Computed values

GaTe, 2D form; DFT (PBEsol); conduction band minimum below the vacuum level: 3.81 eV
geikielite (MgTiO3), (0001) facet, 14.0 Å slab; HSEsol; conduction band minimum below the vacuum level: 1.47 eV
IrO2 (space group P42/mnm), Bi substituting for Ir, 1 in 8; DFT (PBEsol); lattice parameter along the a axis: 4.559 angstrom; unit-cell parameter c: 3.211 angstrom; avg. dopant–NN distance (6 neighbors): 2.158 angstrom; volumetric strain based on volume per atom: 4.827 %
Cd4SeS3 (space group P-43m); revPBE; ΔE_mix vs. F-43m CdS and F-43m CdSe: 4.834 meV per atom
SnPtSe4, sheet; PBE0@PBE; ionisation energy: 6.32 eV
CuIn2Te4 (space group I-4), Si substituting for In (Si_In) (site 1 of 2), substitution level 1/10; DFT (PBEsol); lattice parameter along the a axis: 5.945 angstrom; unit-cell parameter c: 12.07 angstrom; avg. dopant–NN distance (4 neighbors): 2.561 angstrom; volumetric strain based on volume per atom: -0.764 %
wurtzite ZnSe (space group P63mc), (11-20) facet, 7.9 Å slab; PBE0@PBE; calculated E_g: 3.91 eV [measured: bulk ZnSe (hexagonal, P63mc): band gap 2.79 eV]
P2Se3 (space group C2/m); PBE+D3(BJ); Se–neighbour distance averaged over the 3 closest atoms: 2.501 angstrom
ordered W0.5Mo0.5S1.5Se0.5 (space group Pm), 2D form, layer count 3; PBE+D3(BJ); orientationally averaged effective hole mass (harmonic average): 0.995 m_0
Sr2MoCrO6 (space group P4/mmm); DFT (PBE) (remark: not the ground state); total magnetic moment per atom: 0.20 μB/atom
ordered Hf0.5Ti0.5GeSi (space group C2), (100) facet, 6.6 Å slab; DFT (PBE); WF: 4.13 eV
diamond-cubic Ge (space group Fd-3m), (001) surface, 7.2 Å film, hydrogen-capped; DFT (LDA) (remark: doubtful: it includes the strain energy of another functional's geometry); surface formation energy with respect to the bulk and H2 molecules: 0.366 J/m^2
ordered Ge0.5Si0.5O2 (space group P-421m), (100) facet, 4.4 Å slab; HSE06@PBE; calculated lowest direct bandgap: 5.764 eV
t-Te, (0001) facet, 8.0 Å slab; r²SCAN+rVV10 (remark: doubtful: it includes the strain energy of another functional's geometry); surface energy per unit area: 0.82 J/m^2
Ca3PI3 (space group Pm-3m), neutral I vacancy, 28-atom cell; DFT (PBE); average outward relaxation of the first-neighbor shell around the defect: -0.124 angstrom; largest displacement magnitude among host-lattice atoms: 0.124 angstrom
ordered Mg0.5Zn0.5O (space group R-3m); MACE-MPA-0+D3(BJ) (machine-learned potential); E_form: -2.23 eV/atom
C15 CaAl2; WC; electronic DOS in a window of about ±0.4 eV centered on the Fermi energy: 0.520 states/eV per atom
In2SbP (space group P3m1); r²SCAN+rVV10; polycrystalline shear modulus in the Voigt-Reuss-Hill approximation: 24.94 GPa; Hill-averaged Young's modulus: 64.96 GPa; elastic stiffness constant C11: 89.15 GPa; elastic stiffness constant C12: 40.94 GPa; elastic stiffness constant C13: 30.21 GPa; elastic stiffness constant C33: 112.2 GPa
WSnSe4 (space group P-6m2); DFT (PBEsol) (remark: doubtful: it includes the strain energy of another functional's geometry); E_form: -0.23 eV/atom
WMoN2 (space group P3m1), neutral B interstitial, 36-atom cell, from the pure elements; PBE+rVV10L (remark: doubtful: it includes the strain energy of another functional's geometry); ΔE_f: 0.00 eV
NaLi3Cu4O4 (space group Imm2); MACE-MPA-0 (machine-learned potential); volume: 13.1 A^3/atom
W2S3Te (space group Pmn21); DFT (LDA); orientationally averaged effective hole mass (harmonic average): 0.810 m_0
ordered ZrSi0.5Ge0.5 (space group Pmn21), (100) facet, 5.7 Å slab; DFT (PBEsol); nearest-neighbor distance averaged over all atoms: 2.578 angstrom; z_max − z_min of the slab's atomic positions: 4.074 angstrom; smallest interatomic separation: 2.459 angstrom
Ta3Ga2, (100) film, about 10 Å thick, with B for the outermost Ga; DFT (PBE); electronic DOS in a window of about ±0.2 eV centered on the Fermi energy: 0.678 states/eV per atom